Calculated properties

According to PBEsol on HSE06 geometries, S at a substitutional site (SC) in diamond (C) (charge -1, spin 1/2, about C2v symmetry, nucleus: S with 4 C at 1.71 to 1.80 Å, part of the defect and with the most spin) (remark: probably depends on the cell's size; the isotropic part lacks core polarization) has an isotropic ³³S hyperfine coupling a of 14.0 MHz and an axial ³³S hyperfine coupling b (A∥ = a + 2b) of 19.6 MHz.
At the ωB97M-V/SMD//B3LYP-D4 level, NH3-assisted hydrolysis of the Si–N bond in the SiCN cluster model Si(CH3)(OH)2-NHSiH3 in aqueous solution (explicit solvation by 3 further H2O, 1 mol dm⁻³ etchant, by an associative mechanism) (remark: this method missed its lab check; the change with temperature is unreliable; ωB97M-V's Si-N barriers are far below those from measured etch rates) shows a Gibbs energy barrier at 80 °C (largest rise from the reactants or any minimum reached first) of 93.5 kJ/mol and a log10 of the Eyring rate per bond in s⁻¹ (80 °C, 1 mol/L of etchant) of -1.0.
At the HSE06 ΔSCF on r2SCAN+rVV10 geometries level, a surface In atom (bonded to 3 As, and to 2 O of the adsorbate; 2.4 Å below the adsorbate-free surface's top heavy atom) beside intact adsorbed RuO4 on bare In0.5Ga0.5As(110) (coverage 0.69 per nm²) (remark: its lab check passed, but had no case like this; the alloy is an ordered stand-in; its calibration, in a metal, may not carry over; a bond of the surface opens) shows a core-level In 3d5/2 binding energy (from the vacuum level of the adsorbate-free surface, calibrated to one measured line) of 449.02 eV.
At the RPBE//r2SCAN+rVV10 level, the reaction O-SnMe(NMe2)2* + H2O → O-SnMe(NMe2)(OH)* + HNMe2 (co-reactant's ligand exchange; following O-H* + SnMe(NMe2)3 → O-SnMe(NMe2)2* + HNMe2; the grafted Sn is bonded to one O and one OH of the surface) on hydroxylated β-Ga2O3(010), with 5.8 terminal OH and 5.8 bridging OH per nm² (1.37 nm² cell) (remark: r2SCAN+rVV10 missed its lab check on barriers; a higher saddle may lie on the way; the barrier may be largely the molecule's release from another site) shows an activation barrier (from the adsorbed state) of 0.38 eV, a transition-state energy (relative to the separated reactants) of 0.35 eV and a reverse barrier (from the adsorbed products) of 0.56 eV.
At the DD-PBE0 on HSE06 geometries level, the complex formed by N substituting for O and N substituting for O (NO–NO) in rutile SnO2 (charge 0, spin 1, about C2h symmetry, nucleus: Sn with 6 O at 2.04 to 2.07 Å, 4.71 Å from the atom with the most spin, mean of 2 alike) shows a net spin on the atom (in its Voronoi cell) of -0.001 electrons.
According to LAK on r2SCAN geometries, substitutionally Sb-doped MgZnO2 (Pmc21), Sb_Mg on 3.12% of the Mg sites, 6.6×10²⁰ cm⁻³ (ordered alloy, neutral dopants in a periodic supercell, undoped r2SCAN lattice parameters, without SOC) (remark: the same calculation in HSE06 missed its lab check) has a calculated change in the band gap on doping (between the host-like band edges) of 0.150 eV.
According to rev-vdW-DF2, the band of the bend of OH bonded to two Hf (mixed with the Hf-O stretch of OH bonded to Hf; the 5th highest in wavenumber of 7 such; one mode per cell) at the reacting site before the step O-H* + O-Hf(OH)3* → (O)2Hf(OH)2* + H2O (earlier: HfCl4 binds at O-H and loses Cl as HCl, then H2O replaces the grafted group's Cl with OH, releasing HCl (three times)) on hydroxylated m-HfO2(-111) with 2.3 terminal and 2.3 bridging OH groups per nm² (A_cell = 1.3 nm²) (remark: not checked against measurements) has an infrared intensity (per cell, field normal to the surface) of 110 km/mol.
At the DFT (PBEsol) level, F atom adsorption on the (111) surface of Ir in Fm-3m (step-bound F* with 2 Ir of the edge row in its first shell, 1 F* per 8.1 Å of close-packed B step (triangular microfacet), unreconstructed vicinal (332), 12.5 Å terraces) (remark: not checked against measurements; on a coarse k-mesh; may be a saddle) shows an energy above its best site at the step of 0.16 eV.
At the r2SCAN+rVV10 level, the band of the bend of SiH bonded to two Si and Sn (the higher in wavenumber of 2 such; one mode per cell) at the reacting site before the step H* + H* → H2(g) (at the two atoms of one dimer (Si-H and Sn-H)) on otherwise clean Si(001)-(2×1) surface (A_cell = 2.4 nm²) (remark: not checked against measurements) shows an infrared intensity (per cell, field normal to the surface) of 0.0 km/mol.
According to PBEsol ΔSCF on r2SCAN+rVV10 geometries, a surface O atom (bonded to H and Al, and to In of the adsorbate; 0.5 Å below the adsorbate-free surface's top heavy atom) beside the adsorbed product of the step O-H* + InMe3 → O-InMe2* + CH4 on amorphous Al2O3 surface at a coverage of 7.2 OH per nm² (adsorption density 0.90 nm⁻²) (remark: its lab check passed, but had no case like this; one small patch, and a learned potential made the glass; the surface is metastable, as it has a lower form; the product may have lower forms) has a core-level O 1s binding energy (from the vacuum level of the adsorbate-free surface, calibrated to one measured line) of 537.25 eV and a core-level O 1s binding-energy shift (relative to the substrate's own line) of 1.21 eV.
At the RPBE//rev-vdW-DF2 level, CHCC adsorbed on the Hf/N termination of HfN(100) (remark: the same calculation in rev-vdW-DF2 missed its lab check) shows a formation energy (against CH4(g) and H2(g)) of 5.31 eV.
According to r2SCAN meta-GGA, an O atom (bonded to 3 In and 1 Ga; 2.78 Å from the defect) at interstitial H (charge -1; as H on metal; nearest metals In at 1.9 Å, In at 2.2 Å, In at 2.7 Å, In at 2.8 Å and Ga at 2.9 Å) in amorphous In-Ga-Zn oxide (In:Ga:Zn = 3:2:1) (remark: not checked against measurements; a learned potential made the glass; usually not the lowest form at this charge; without the cell's charged background, about 0.2 eV higher per unit of positive charge; with the core hole its sign may differ) has an initial-state O 1s binding-energy shift (relative to its element's mean in the defect-free film) of 0.17 eV and an initial-state O 1s binding-energy shift (relative to the same atom without the defect) of -0.18 eV.
According to r2SCAN+rVV10, a shorted capacitor of polar (Pca21) ZrO2 (001) between Ti-ended TiN(111) electrodes (8 cation planes thick, rock-salt TiN strained to fit the film, abrupt single-domain model, polarization counted from cubic fluorite, with 1/2 N added for each outermost cation at its top interface, polarized away from the top interface, planes counted from the interface that the polarization points away from) (remark: not checked against measurements) has a density of states at the Fermi level in cation plane 1 of 0.066 per eV per cation, a density of states at the Fermi level in cation plane 2 of 0.0059 per eV per cation, a density of states at the Fermi level in cation plane 3 of 0.00072 per eV per cation, a density of states at the Fermi level in cation plane 4 of 0.00073 per eV per cation, a density of states at the Fermi level in cation plane 5 of 0.0037 per eV per cation and a density of states at the Fermi level in cation plane 6 of 0.042 per eV per cation.
At the r2SCAN+rVV10 level, one NO molecule in As2Se3 (amorphous) (at the saddle point of the hop through one cell's limiting aperture, centered 2.4 Å from the closest atom of the undeformed glass, nearest contact N–Se 2.61 Å) (remark: a learned potential made the glass; the search can miss sites where the gas takes an electron or reacts) shows a Bader charge of the molecule of -0.19 e, a share of the free molecule's spin that stays on it of 0.85, a bond length in the molecule of 1.178 Å, a largest displacement of an atom of the glass of 1.02 Å and a strain energy of the glass of 0.50 eV.
At the r2SCAN meta-GGA level, near-interfacial C_i defect in an a-HfO2/a-InGaZn4O7 stack (4.3 Å into the amorphous HfO2 from interface 1, bonded to 3 O at charge +4, bonded to 1 Hf + 2 O at charge +2, Fermi level at the VBM of amorphous InGaZn4O7, against graphite) (remark: one site in one model; includes a wider rearrangement of the stack; not converged with the cell's size; not checked against measurements) shows a formation energy (charge +4) of -5.49 eV and a formation energy (charge +3) of -2.34 eV.
At the r2SCAN-D4/SMD//B3LYP-D4 level, the H2O2-induced oxidation in water of the Ge–Si linkage in a Ge(OH)F2–SiH3 cluster representing SiGe (3 additional explicit water molecules, 1 M etchant, stepwise oxidation) (remark: this method missed its lab check; the change with temperature is unreliable; ωB97M-V's barriers for Ge and SiGe are far above those from measured etch rates) shows a log10 of the Eyring rate per bond in s⁻¹ (80 °C, 1 mol/L of etchant) of 5.0.
At the ωB97M-V/SMD//B3LYP-D4 level, the third transition state in the aqueous cleavage of the Si-O bond of SiF3-OSi(OH)3 (a cluster model of SiO2) by acid hydrolysis with H3O⁺ (2 further explicit waters, etchant at 1 mol/L, associative path; at this point: H transfer) shows a Si-O Wiberg bond order (bond to the leaving group) of 0.47, an intrinsic atomic orbital charge on the central Si of 1.99 e and an intrinsic atomic orbital charge on the leaving O of -0.91 e.
At the DFT-LDA level, polar orthorhombic (Pca21) ZrO2 with Mg on 6.25% of the cation sites and Ta on 12.5% of the cation sites (stress-free, one Zr26Ta4Mg2O64 SQS, homogeneous ferroelectric reversal along the tetragonal-mediated path) (remark: the same calculation in r2SCAN+rVV10 missed its lab check; real films switch at far lower fields) shows an intrinsic coercive field from the path's steepest slope (forward) of 8.3 MV/cm and an intrinsic coercive field from the path's steepest slope (backward) of 11.1 MV/cm.
According to ωB97X-D3(BJ), the transition state of the gas-phase ligand exchange Ir(Me-amd)(CO)2 + SiH2Cl2 → IrCl(CO)2 + SiH2ClN(C(CH3)(NCH3))(CH3) (singlet path; Me-amd: N,N'-dimethylacetamidinate) has a magnitude of the imaginary frequency of 69 cm-1 and a total Hirshfeld charge on the first reactant's atoms of 0.43 e.
According to TASK, an N vacancy with added 2 H near the interface of pseudomorphic Al0.25Ga0.75N on GaN(0001) (1.0 Å into the Al0.25Ga0.75N from interface 1, the Ga face, (0001), of GaN against Al0.25Ga0.75N) (remark: one site in one model; a metastable level in HSE06; the same calculation in HSE06 missed its lab check) has a transition level above valence band of GaN (+3/+2) of 1.93 eV and a transition level above valence band of GaN (0/-1) of 2.78 eV.
According to rev-vdW-DF2 on r2SCAN+rVV10 geometries, the reaction P-O + CH3OH → P-OCH3 + H-O of one molecule with one P-O bond in phosphosilicate glass with one P to eight Si (modelled as Si32P4O74) (at one 1.58 Å bond picked for a low transition state, with the attacked P bonded to 4 O, and the leaving O to 1 P and 1 Si at an angle of 137° to the bond) (remark: the same calculation in r2SCAN+rVV10 missed its lab check on reaction energies; the glass is a bond-switching model) has a reaction energy (from the free gas and the empty glass, negative if favourable) of -0.17 eV.
According to r2SCAN meta-GGA, Co substituting for Al at the Σ9 (221)[1-10] symmetric tilt grain boundary in CsCl-type RuAl (most stable site, one solute atom per 0.80 nm²) has a shortest Co-Ru distance from the solute of 2.34 Å, a shortest Co-Al distance from the solute of 2.72 Å, a Bader charge of the Co solute of -0.06 e, a Hirshfeld magnetic moment of the Co solute of 1.90 μB and a Voronoi volume of the Co solute of 12.4 Å³.
At the rev-vdW-DF2 level, the reaction Ru(dmbd)(CO)3* → Ru(CH3C(CH)C(CH2)CH3)(CO)3* + H* on Ru(10-15) (dmbd: 2,3-dimethylbutadiene) (remark: this method puts whole depositions too far uphill) shows a reaction energy (each species adsorbed separately) of -0.71 eV.
At the RPBE//r2SCAN+rVV10 level, the removal of one surface atom as H2O(g) on siloxane-bridged α-quartz SiO2(0001) with 2.8 HCl/nm² adsorbed on the bare surface (A = 1.44 nm² per surface cell) (remark: not checked against measurements; a rebuilt layer, which a real surface needn't reach; an upper bound) shows a removal energy (at the easiest site found, with any ligands taken from the surface) of 2.08 eV.
According to r2SCAN+rVV10, a surface Ti atom (bonded to 3 N, and to O of the adsorbate; level with the adsorbate-free surface's top heavy atom; one of 6 alike) beside reacted RuO4 (split into Ru (on Ti) and 4 × O (on Ti)) on bare TiN(111), ending in Ti (coverage 1.08 per nm²) (remark: other products may be lower) has a shortest bond length Ti-N of 2.06 Å, a longest bond length Ti-N of 2.14 Å and a bond length Ti-O (to the adsorbate) of 1.94 Å.
According to r2SCAN with a full core hole, an O atom (neighbours Ga at 1.90 Å (which has 5 O), Ga at 1.92 Å (4 O), Zn at 2.08 Å (4 O), Zn at 2.31 Å (4 O)) in non-crystalline In–Ga–Zn oxide with [In]:[Ga]:[Zn] = 1:2:1 (lower-energy rearrangement of defect-free quenched sample 8, with a broadening of 1 eV, photon energies calibrated to the peak measured for ZnO) (remark: such values missed their lab check; a learned potential made the glass) has an onset of the O K-edge absorption (where the cross-section reaches 0.25 Mb) of 532.65 eV, a centroid of the O K-edge absorption (over 528 to 548 eV) of 538.26 eV, a peak energy of the O K-edge absorption (1st of 2 peaks) of 534.6 eV and a peak energy of the O K-edge absorption (2nd of 2 peaks) of 537.8 eV.
According to HISS, an N vacancy near the interface of SiO2 on Si3N4 (model 2) (layer: amorphous Si3N4, distance from interface 2: 4.9 Å, bonded atoms: 3 Si) (remark: one site in one model; shallow levels aren't counted; its rebonding leaves an atom further out short of a bond) has a stable charge with the Fermi level at the VBM of amorphous Si3N4 of 3 e and a stable charge with the Fermi level at the CBM of amorphous Si3N4 of -3 e.
According to HSE06 on r2SCAN geometries, a Zn atom (neighbours O at 1.92, 1.96, 2.05 and 2.08 Å; nearest metal Ga at 2.82 Å; 5.16 Å from the defect) at an O vacancy (charge +1; the missing O was bonded to 2 Ga and 1 Zn; nearest metals Ga at 1.9 Å, Zn at 2.2 Å, Ga at 2.7 Å, Ga at 3.1 Å and Ga at 3.3 Å) in amorphous Ga-Zn oxide (Ga:Zn = 2:1) (remark: a learned potential made the glass; this form is never the stable one in HSE06) has a net s spin on the atom (in its PAW sphere) of 0.003 electrons, a net p spin on the atom (in its PAW sphere) of 0.003 electrons and a net d spin on the atom (in its PAW sphere) of 0.001 electrons.
According to rev-vdW-DF2, Cl_ads on the S surface of free-standing monolayer 2H-WSSe (Janus) (remark: not checked against measurements) has a binding energy of the free neutral atom to the sheet (positive if bound) of 0.99 eV.
According to detailed balance with unit sticking on optB88-vdW//rev-vdW-DF2, cyclo-CH2CH2CH2CH2CH2CH2 adsorbed on the Si/Ti-terminated Ti5Si3(0001) surface (remark: the same calculation in rev-vdW-DF2 missed its lab check on binding energies; the program warned about an electronic state) has a log10 of the desorption rate constant in s⁻¹ (200 °C) of 7.4, a log10 of the desorption rate constant in s⁻¹ (300 °C) of 8.8 and a log10 of the desorption rate constant in s⁻¹ (400 °C) of 9.7.
At the r2SCAN with HSE06 band edges level, Re on Zr's site in Pb2ZrTiO6 in R3m (remark: spin-orbit coupling matters here, and is left out; less sure for a partly filled d or f shell; a charge may not be stable; the host's gap is unsure) shows a transition level above valence band (0/-1) of 3.23 eV, a transition level below conduction band (0/-1) of 0.65 eV, a transition level above valence band (-1/-2) of 3.25 eV, a transition level below conduction band (-1/-2) of 0.63 eV, a transition level above valence band (-2/-3) of 3.33 eV and a transition level below conduction band (-2/-3) of 0.54 eV.
According to r2SCAN ΔSCF, the complex formed by S at a substitutional site and As at a substitutional site (SGe–AsGe) in diamond-cubic Ge (at the measured lattice, charge +1, atom: Ge with 1 S at 2.37 Å and 3 Ge at 2.43 to 2.47 Å, 2.4 Å from the defect) (remark: such values missed their lab check; one k-point can split like atoms by about 0.3 eV; less sure, as charge may have moved towards the hole) has a core-level Ge 2p binding-energy shift (relative to the perfect crystal) of 0.75 eV and a final-state (screening) part of the Ge 2p shift (relative to the perfect crystal) of 0.04 eV.